Computed values

1. Li3BaYCd2Sb4 in P21/m, temperature: 300: Boltzmann equation in PET-MAD, on a structure that the potential relaxed and DFT didn't average κL at 300 K (MLIP, BTE) 1.16 W/mK, largest eigenvalue of the κl tensor at 300 K (MLIP + BTE) 1.33 W/mK, smallest principal value of the MLIP-based BTE lattice thermal conductivity tensor at 300 K 0.94 W/mK, ratio of κL along the most conductive direction to that along the least conductive at 300 K (Boltzmann transport, ML interatomic potential) 1.41, mean lattice contribution to the thermal conductivity at 300 K with all elements monoisotopic (Boltzmann equation, machine-learnt potential) 1.17 W/mK, average fractional linewidth Γ/ω at T = 300 K from the phonon BTE with an ML potential 4.72 %
2. chalcopyrite BeSnP2, temperature: 300, grain: 20: Boltzmann equation in PET-MAD, on a structure that the potential relaxed and DFT didn't average κL at 300 K (MLIP, BTE) 33.01 W/mK, largest eigenvalue of the κl tensor at 300 K (MLIP + BTE) 34.04 W/mK, smallest principal value of the MLIP-based BTE lattice thermal conductivity tensor at 300 K 30.96 W/mK, ratio of κL along the most conductive direction to that along the least conductive at 300 K (Boltzmann transport, ML interatomic potential) 1.10, mean lattice contribution to the thermal conductivity at 300 K with all elements monoisotopic (Boltzmann equation, machine-learnt potential) 38.27 W/mK, average fractional linewidth Γ/ω at T = 300 K from the phonon BTE with an ML potential 0.32 %
3. orthorhombic ZnSi2Se in Pmn2_1, No. 31, temperature: 300, grain: 20: Boltzmann equation in PET-MAD, on a structure that the potential relaxed and DFT didn't average κL at 300 K (MLIP, BTE) 11.34 W/mK, largest eigenvalue of the κl tensor at 300 K (MLIP + BTE) 16.08 W/mK, smallest principal value of the MLIP-based BTE lattice thermal conductivity tensor at 300 K 8.20 W/mK, ratio of κL along the most conductive direction to that along the least conductive at 300 K (Boltzmann transport, ML interatomic potential) 1.96, mean lattice contribution to the thermal conductivity at 300 K with all elements monoisotopic (Boltzmann equation, machine-learnt potential) 11.88 W/mK, average fractional linewidth Γ/ω at T = 300 K from the phonon BTE with an ML potential 0.69 %
4. chalcopyrite ZnGeN2, temperature: 300: Boltzmann equation in PET-MAD, on a structure that the potential relaxed and DFT didn't average κL at 300 K (MLIP, BTE) 64.26 W/mK, largest eigenvalue of the κl tensor at 300 K (MLIP + BTE) 67.49 W/mK, smallest principal value of the MLIP-based BTE lattice thermal conductivity tensor at 300 K 62.64 W/mK, ratio of κL along the most conductive direction to that along the least conductive at 300 K (Boltzmann transport, ML interatomic potential) 1.08, mean lattice contribution to the thermal conductivity at 300 K with all elements monoisotopic (Boltzmann equation, machine-learnt potential) 70.84 W/mK, average fractional linewidth Γ/ω at T = 300 K from the phonon BTE with an ML potential 0.62 %
5. hexagonal Ga2AlN3 in P6_3mc, No. 186, temperature: 300: Boltzmann equation in PET-MAD, on a structure that the potential relaxed and DFT didn't average κL at 300 K (MLIP, BTE) 146.45 W/mK, largest eigenvalue of the κl tensor at 300 K (MLIP + BTE) 167.01 W/mK, smallest principal value of the MLIP-based BTE lattice thermal conductivity tensor at 300 K 105.33 W/mK, ratio of κL along the most conductive direction to that along the least conductive at 300 K (Boltzmann transport, ML interatomic potential) 1.59, mean lattice contribution to the thermal conductivity at 300 K with all elements monoisotopic (Boltzmann equation, machine-learnt potential) 160.91 W/mK, average fractional linewidth Γ/ω at T = 300 K from the phonon BTE with an ML potential 0.26 %
6. rhombohedral CaGe3Te4 in R3m, No. 160, temperature: 300: Boltzmann equation in PET-MAD, on a structure that the potential relaxed and DFT didn't average κL at 300 K (MLIP, BTE) 2.67 W/mK, largest eigenvalue of the κl tensor at 300 K (MLIP + BTE) 2.82 W/mK, smallest principal value of the MLIP-based BTE lattice thermal conductivity tensor at 300 K 2.37 W/mK, ratio of κL along the most conductive direction to that along the least conductive at 300 K (Boltzmann transport, ML interatomic potential) 1.19, mean lattice contribution to the thermal conductivity at 300 K with all elements monoisotopic (Boltzmann equation, machine-learnt potential) 2.72 W/mK, average fractional linewidth Γ/ω at T = 300 K from the phonon BTE with an ML potential 1.84 %
7. cubic Ni2GeO4 in Fd-3m, No. 227, temperature: 300: Boltzmann equation in PET-OMat, on a structure that the potential relaxed and DFT didn't average κL at 300 K (MLIP, BTE) 28.69 W/mK, largest eigenvalue of the κl tensor at 300 K (MLIP + BTE) 28.69 W/mK, smallest principal value of the MLIP-based BTE lattice thermal conductivity tensor at 300 K 28.69 W/mK, ratio of κL along the most conductive direction to that along the least conductive at 300 K (Boltzmann transport, ML interatomic potential) 1.00, mean lattice contribution to the thermal conductivity at 300 K with all elements monoisotopic (Boltzmann equation, machine-learnt potential) 29.57 W/mK, average fractional linewidth Γ/ω at T = 300 K from the phonon BTE with an ML potential 1.08 %
8. tetragonal La2NiO4 in P4_2/ncm, No. 138, temperature: 300: Boltzmann equation in PET-OMat, on a structure that the potential relaxed and DFT didn't average κL at 300 K (MLIP, BTE) 2.09 W/mK, largest eigenvalue of the κl tensor at 300 K (MLIP + BTE) 2.12 W/mK, smallest principal value of the MLIP-based BTE lattice thermal conductivity tensor at 300 K 2.08 W/mK, ratio of κL along the most conductive direction to that along the least conductive at 300 K (Boltzmann transport, ML interatomic potential) 1.02, mean lattice contribution to the thermal conductivity at 300 K with all elements monoisotopic (Boltzmann equation, machine-learnt potential) 2.09 W/mK, average fractional linewidth Γ/ω at T = 300 K from the phonon BTE with an ML potential 6.12 %
9. monoclinic Ga3Al5O12 in Pm, No. 6, temperature: 300: Boltzmann equation in PET-MAD, on a structure that the potential relaxed and DFT didn't average κL at 300 K (MLIP, BTE) 19.69 W/mK, largest eigenvalue of the κl tensor at 300 K (MLIP + BTE) 28.56 W/mK, smallest principal value of the MLIP-based BTE lattice thermal conductivity tensor at 300 K 13.07 W/mK, ratio of κL along the most conductive direction to that along the least conductive at 300 K (Boltzmann transport, ML interatomic potential) 2.18, mean lattice contribution to the thermal conductivity at 300 K with all elements monoisotopic (Boltzmann equation, machine-learnt potential) 19.92 W/mK, average fractional linewidth Γ/ω at T = 300 K from the phonon BTE with an ML potential 0.89 %
10. orthorhombic Al2O3 in Cmc2_1, No. 36, temperature: 300, grain: 20: Boltzmann equation in PET-MAD, on a structure that the potential relaxed and DFT didn't average κL at 300 K (MLIP, BTE) 25.43 W/mK, largest eigenvalue of the κl tensor at 300 K (MLIP + BTE) 28.53 W/mK, smallest principal value of the MLIP-based BTE lattice thermal conductivity tensor at 300 K 20.21 W/mK, ratio of κL along the most conductive direction to that along the least conductive at 300 K (Boltzmann transport, ML interatomic potential) 1.41, mean lattice contribution to the thermal conductivity at 300 K with all elements monoisotopic (Boltzmann equation, machine-learnt potential) 25.47 W/mK, average fractional linewidth Γ/ω at T = 300 K from the phonon BTE with an ML potential 0.82 % [expt.: Al2O3 (alumina): thermal conductivity = 35 W/(m K)]
11. trigonal NaNbVCo2As3 in P3m1, No. 156, temperature: 300: Boltzmann equation in PET-MAD, on a structure that the potential relaxed and DFT didn't average κL at 300 K (MLIP, BTE) 6.17 W/mK, largest eigenvalue of the κl tensor at 300 K (MLIP + BTE) 8.68 W/mK, smallest principal value of the MLIP-based BTE lattice thermal conductivity tensor at 300 K 1.15 W/mK, ratio of κL along the most conductive direction to that along the least conductive at 300 K (Boltzmann transport, ML interatomic potential) 7.53, mean lattice contribution to the thermal conductivity at 300 K with all elements monoisotopic (Boltzmann equation, machine-learnt potential) 6.17 W/mK, average fractional linewidth Γ/ω at T = 300 K from the phonon BTE with an ML potential 0.93 %
12. orthorhombic CsZn2GeP3 in Ama2, No. 40, temperature: 300: Boltzmann equation in PET-MAD, on a structure that the potential relaxed and DFT didn't average κL at 300 K (MLIP, BTE) 7.49 W/mK, largest eigenvalue of the κl tensor at 300 K (MLIP + BTE) 7.95 W/mK, smallest principal value of the MLIP-based BTE lattice thermal conductivity tensor at 300 K 6.83 W/mK, ratio of κL along the most conductive direction to that along the least conductive at 300 K (Boltzmann transport, ML interatomic potential) 1.16, mean lattice contribution to the thermal conductivity at 300 K with all elements monoisotopic (Boltzmann equation, machine-learnt potential) 7.59 W/mK, average fractional linewidth Γ/ω at T = 300 K from the phonon BTE with an ML potential 1.26 %
13. trigonal HgBe4TeSe3 in P3m1, No. 156, temperature: 300: Boltzmann equation in PET-MAD, on a structure that the potential relaxed and DFT didn't average κL at 300 K (MLIP, BTE) 13.72 W/mK, largest eigenvalue of the κl tensor at 300 K (MLIP + BTE) 18.96 W/mK, smallest principal value of the MLIP-based BTE lattice thermal conductivity tensor at 300 K 3.24 W/mK, mean lattice contribution to the thermal conductivity at 300 K with all elements monoisotopic (Boltzmann equation, machine-learnt potential) 16.79 W/mK, average fractional linewidth Γ/ω at T = 300 K from the phonon BTE with an ML potential 0.56 %, κC/(κP + κC) at 300 K (phonon BTE, ML potential) 0.41 %
14. cubic K3AgBa4Zr4Nb4O24 in P-43m, No. 215, temperature: 300: Boltzmann equation in PET-MAD, on a structure that the potential relaxed and DFT didn't average κL at 300 K (MLIP, BTE) 3.65 W/mK, largest eigenvalue of the κl tensor at 300 K (MLIP + BTE) 3.65 W/mK, smallest principal value of the MLIP-based BTE lattice thermal conductivity tensor at 300 K 3.65 W/mK, ratio of κL along the most conductive direction to that along the least conductive at 300 K (Boltzmann transport, ML interatomic potential) 1.00, mean lattice contribution to the thermal conductivity at 300 K with all elements monoisotopic (Boltzmann equation, machine-learnt potential) 3.66 W/mK, average fractional linewidth Γ/ω at T = 300 K from the phonon BTE with an ML potential 3.96 %
15. orthorhombic CsK2VSe4 in Pnma, No. 62, temperature: 300: Boltzmann equation in PET-MAD, on a structure that the potential relaxed and DFT didn't average κL at 300 K (MLIP, BTE) 0.32 W/mK, largest eigenvalue of the κl tensor at 300 K (MLIP + BTE) 0.36 W/mK, smallest principal value of the MLIP-based BTE lattice thermal conductivity tensor at 300 K 0.29 W/mK, ratio of κL along the most conductive direction to that along the least conductive at 300 K (Boltzmann transport, ML interatomic potential) 1.27, mean lattice contribution to the thermal conductivity at 300 K with all elements monoisotopic (Boltzmann equation, machine-learnt potential) 0.32 W/mK, average fractional linewidth Γ/ω at T = 300 K from the phonon BTE with an ML potential 7.07 %
16. trigonal KYMg6Se4S4 in P-3m1, No. 164, temperature: 300: Boltzmann equation in PET-MAD, on a structure that the potential relaxed and DFT didn't average κL at 300 K (MLIP, BTE) 8.00 W/mK, largest eigenvalue of the κl tensor at 300 K (MLIP + BTE) 10.87 W/mK, smallest principal value of the MLIP-based BTE lattice thermal conductivity tensor at 300 K 2.26 W/mK, ratio of κL along the most conductive direction to that along the least conductive at 300 K (Boltzmann transport, ML interatomic potential) 4.81, mean lattice contribution to the thermal conductivity at 300 K with all elements monoisotopic (Boltzmann equation, machine-learnt potential) 8.45 W/mK, average fractional linewidth Γ/ω at T = 300 K from the phonon BTE with an ML potential 0.90 %